{"compound": "Rb2VBr5", "space_group": "I4mm", "method": "HSE06 hybrid DFT", "highest spin magnetic moment among all atomic sites [Bohr magnetons]": 1.994}
{"compound": "rhombohedral K2NaYCl6", "space_group": "R-3, No. 148", "system": "under biaxial strain of +3% in the (0001) plane, other dimensions fixed", "method": "r2SCAN meta-GGA", "median optical transition energy E_med [eV]": 10.11, "E_strain [meV atom⁻¹]": 6.752, "average in-plane stress (σ_xx + σ_yy)/2 (tensile > 0) [GPa]": 1.333}
{"compound": "Cs2Cu2ZrTe4", "space_group": "P1", "method": "r2SCAN meta-GGA", "average volume per atom [Å³/atom]": 36}
{"compound": "NbRu5Al4", "space_group": "P4/mmm", "method": "LAK", "average volume per atom [Å³/atom]": 14}
{"compound": "monoclinic AgZn2AlSe4", "space_group": "Pm, No. 6", "method": "GGA-PBEsol", "incompressibility [GPa]": 60}
{"compound": "tetragonal Ba5SrLa2In8", "space_group": "I4/mmm, No. 139", "method": "MS-B86bl", "DOS within ~0.4 eV of E_F [states/eV per atom]": 0.687}
{"compound": "Ge2SeTe", "system": "2D sheet, in-plane ε_xx = ε_yy = +0.75%", "method": "DFT-LDA", "E_strain [meV atom⁻¹]": 0.989, "mean in-plane 2D stress (positive = tensile) [N/m]": 0.521}
{"compound": "monoclinic Lu2ZnPtO6", "space_group": "C2/m, No. 12", "system": "cell parameters taken from La2ZnPtO6", "method": "r2SCAN meta-GGA", "hole effective mass m_h* harmonically averaged over directions [m₀]": 1.653}